Simulation summary

At the RPBE level, Ti at the Σ3 (112)[1-10] coherent twin boundary in bcc Mo (1.37 solutes per nm² of boundary) (remark: the same calculation in r2SCAN missed its lab check; the solute's site lies off the boundary plane) shows an impurity segregation energy at its preferred segregation site, relative to its preferred site in bulk molybdenum (negative if bound) of 0.13 eV.
According to r²SCAN, B on the Si site paired with a missing Ge atom in zinc-blende Si₀.₅Ge₀.₅ (F-43m, No. 216) (atomically ordered alloy, net magnetization 1 μB/cell (q = 0), 0 μB/cell (q = -1)) (remark: the same atoms are lower as another defect; the spin is unsure; from an extrapolated curve; such barriers missed their lab check, and real ones can be far lower) has a classical thermal barrier for electron capture from the 1D configuration-coordinate model, starting charge state 0 of 1.48 eV, a Marcus electron-capture barrier, q = 0 of 0.09 eV, a classical hole-capture energy barrier from the crossing of the configuration-coordinate curves, initial charge -1 of 0.05 eV and a Marcus hole-capture barrier, q = -1 of 0.00 eV.
At the PBEsol ΔSCF on HSE06 geometries level, a Ga atom (bonded to 3 N at 1.92 to 1.98 Å; 1.8 Å from the defect's centre; 0.8 Å into the GaN from the interface at the Ga face (0001) of GaN) at an N vacancy (charge 0; spin moment 1 μB; 1.4 Å into the GaN from the interface at the Ga face (0001) of GaN) in a stack of polar-oriented GaN with Si₃N₄ overlayers (remark: atoms' shifts narrowly missed their lab check; one small model of the interface; the mean of any spin-split line; includes a move of the unpaired electrons, which photoemission may not show) shows a ΔE_B(Ga 2p) with respect to the mean E_B inside the GaN without the defect of -0.07 eV.
According to HISS, a vacancy of O in monoclinic HfO2 (P21/c) (on the O site with 4 Hf neighbours at a mean 2.20 Å, net spin 0 μB at charge 0 and 1 μB at charge -1) has a total mass-weighted distortion ΔQ (0/-1) of 2.35 amu^½ Å and a largest shift in atomic position between the relaxed 0 and -1 charge states of 0.10 Å.
According to r2SCAN-D4//ωB97X-D3(BJ), gaseous C6F5 (name: pentafluorophenyl radical) (remark: this method's mean absolute error is over its lab check's limit) has an AEA of 2.99 eV.
At the one-shot HSE06 on r2SCAN+rVV10 orbitals and geometries level, an unsupported 6-cation-layer HfO₂ (101) slab cleaved from the tetragonal P42/nmc phase (indexed on a 3.6 × 3.6 × 5.2 Å cell, bare, doped with 1 Y for Hf and 1 interstitial H per 45 Å² cell, dopants in the middle layers) (remark: not checked against measurements; the doped film is only metastable; the k-mesh can miss a band edge) shows an ionization energy of the surface with the higher vacuum level of 7.89 eV, an ionization energy of the surface with the lower vacuum level of 7.73 eV, a χ (face with higher E_vac) of 2.08 eV, an electron affinity of the surface with the lower vacuum level of 1.92 eV and a computed bandgap energy (counting any surface states) of 5.8 eV.
According to DD-PBE0, interstitial O in non-crystalline InGaZnO₄ (site hosting a peroxide anion at net defect charge 0, cation–O distances 1.88 Å (Ga) and 2.07 Å (Zn) for one atom, 2.00 and 2.22 Å (both Zn) for the other) (remark: a learned potential made the glass; not checked against measurements, and a related check on crystals missed; a single hole may be bound too weakly; one site in one model; includes a lasting rearrangement of the glass) has a transition level ε(1−/2−) measured down from the CBM of 1.93 eV and a transition level ε(1−/2−) measured from the VBM of 1.60 eV.
At the r2SCAN ΔSCF on r2SCAN+rVV10 geometries level, a Zr atom (bonded to 4 Cl, and to O of the surface) of intact adsorbed ZrCl4 on clean MgO(100) slab (adsorbed at an areal density of 0.71/nm²) (remark: not checked against measurements; a bond of the surface opens; less sure, as electrons probably drifted into a level that the hole pulls down; less sure for a transition metal in a compound) shows a shift in Zr 3d5/2 core ionisation energy relative to zirconium attached to 4 Cl in ZrCl₄ gas of -2.42 eV and a Zr 3d5/2 BE shift due to final-state effects, referenced to Zr with 4 bonded Cl neighbors in ZrCl₄ vapor of -1.04 eV.